Simulation summary

[r²SCAN+U] Mn₂Ca₃Si₄O₁₄ (space group C2/c): phonon contribution to the Helmholtz free energy (T = 50 K) = 84 meV/atom, phonon contribution to the Helmholtz free energy (T = 100 K) = 83 meV/atom, phonon contribution to the Helmholtz free energy (T = 200 K) = 76 meV/atom, phonon contribution to the Helmholtz free energy (T = 298 K) = 62 meV/atom, phonon contribution to the Helmholtz free energy (T = 600 K) = -12 meV/atom, phonon contribution to the Helmholtz free energy (T = 1000 K) = -163 meV/atom
[r²SCAN+rVV10] BaGeSe₂ (space group Pmc2₁): phonon contribution to the Helmholtz free energy (T = 50 K) = 21 meV/atom, phonon contribution to the Helmholtz free energy (T = 100 K) = 14 meV/atom, phonon contribution to the Helmholtz free energy (T = 200 K) = -12 meV/atom, phonon contribution to the Helmholtz free energy (T = 298 K) = -51 meV/atom, phonon contribution to the Helmholtz free energy (T = 600 K) = -212 meV/atom, phonon contribution to the Helmholtz free energy (T = 1000 K) = -487 meV/atom
[r²SCAN+rVV10] CrIn₂Te₄ (space group P3̄m1): phonon contribution to the Helmholtz free energy (T = 50 K) = 18 meV/atom, phonon contribution to the Helmholtz free energy (T = 100 K) = 10 meV/atom, phonon contribution to the Helmholtz free energy (T = 200 K) = -21 meV/atom, phonon contribution to the Helmholtz free energy (T = 298 K) = -63 meV/atom, phonon contribution to the Helmholtz free energy (T = 600 K) = -236 meV/atom, phonon contribution to the Helmholtz free energy (T = 1000 K) = -527 meV/atom
[DFT-r2SCAN] teepleite (Na₂BO₄H₄Cl): phonon contribution to the Helmholtz free energy (T = 50 K) = 157 meV/atom, phonon contribution to the Helmholtz free energy (T = 100 K) = 155 meV/atom, phonon contribution to the Helmholtz free energy (T = 200 K) = 148 meV/atom, phonon contribution to the Helmholtz free energy (T = 298 K) = 134 meV/atom, phonon contribution to the Helmholtz free energy (T = 600 K) = 64 meV/atom, phonon contribution to the Helmholtz free energy (T = 1000 K) = -73 meV/atom
[DFT-r2SCAN] GaZnAgS₃ (space group Cm): phonon contribution to the Helmholtz free energy (T = 50 K) = 36 meV/atom, phonon contribution to the Helmholtz free energy (T = 100 K) = 32 meV/atom, phonon contribution to the Helmholtz free energy (T = 200 K) = 13 meV/atom, phonon contribution to the Helmholtz free energy (T = 298 K) = -17 meV/atom, phonon contribution to the Helmholtz free energy (T = 600 K) = -148 meV/atom, phonon contribution to the Helmholtz free energy (T = 1000 K) = -380 meV/atom
[r²SCAN+U] NiBa₄O₆ (space group R3̄c): phonon contribution to the Helmholtz free energy (T = 50 K) = 46 meV/atom, phonon contribution to the Helmholtz free energy (T = 100 K) = 43 meV/atom, phonon contribution to the Helmholtz free energy (T = 200 K) = 29 meV/atom, phonon contribution to the Helmholtz free energy (T = 298 K) = 5 meV/atom, phonon contribution to the Helmholtz free energy (T = 600 K) = -107 meV/atom, phonon contribution to the Helmholtz free energy (T = 1000 K) = -314 meV/atom
[r²SCAN+U] Fe₄O₅ (space group Cmcm): phonon contribution to the Helmholtz free energy (T = 50 K) = 60 meV/atom, phonon contribution to the Helmholtz free energy (T = 100 K) = 59 meV/atom, phonon contribution to the Helmholtz free energy (T = 200 K) = 50 meV/atom, phonon contribution to the Helmholtz free energy (T = 298 K) = 34 meV/atom, phonon contribution to the Helmholtz free energy (T = 600 K) = -54 meV/atom, phonon contribution to the Helmholtz free energy (T = 1000 K) = -226 meV/atom
[DFT-r2SCAN] Zr₂Te (space group Pnma): phonon contribution to the Helmholtz free energy (T = 50 K) = 27 meV/atom, phonon contribution to the Helmholtz free energy (T = 100 K) = 23 meV/atom, phonon contribution to the Helmholtz free energy (T = 200 K) = 2 meV/atom, phonon contribution to the Helmholtz free energy (T = 298 K) = -29 meV/atom, phonon contribution to the Helmholtz free energy (T = 600 K) = -170 meV/atom, phonon contribution to the Helmholtz free energy (T = 1000 K) = -417 meV/atom